Calculated properties

Crystal & Case & Method & Remark & Result \\
\hline
Si dangling bond (backed by one Ge, one O and one Si) with added O near the interface of HfO2/SiO2 on Si0.75Ge0.25(001) strained to Si & 0.6 Å into the Si0.75Ge0.25 from interface 1, the upper (001) face of Si0.75Ge0.25 against SiO2 & r²SCAN & one site in one model; a metastable level in HSE06; a lower structure may be missing; the passivant also bonds to other atoms; the defect moves or rebonds away from this site; the same calculation in HSE06 missed its lab check & trap energy ET − EV for the +1/0 transition, with respect to the Si0.75Ge0.25 valence band 0.54 eV \\
interstitial H near the Si0.75Ge0.25/Si(001) interface, with the Si0.75Ge0.25 pseudomorphic & 4.1 Å into the Si from interface 1, bonded to 2 Si at charge +1, bonded to 1 Si at charge -1 & TASK & one site in one model; its depth differs with its charge; the same calculation in HSE06 missed its lab check & trap energy ET − EV for the +1/-1 transition, with respect to the Si0.75Ge0.25 valence band 0.40 eV \\
V_Si defect in the near-interface region of SiO2-on-Si0.75Ge0.25(110) with Si0.75Ge0.25 pseudomorphically strained to Si & 4.5 Å into the Si0.75Ge0.25 from interface 2, at a site bonded to 1 Ge + 3 Si & TASK & one site in one model; one charge is only metastable; a broken-symmetry spin state; the same calculation in HSE06 missed its lab check & trap energy ET − EV for the +1/0 transition, with respect to the Si0.75Ge0.25 valence band -0.45 eV \\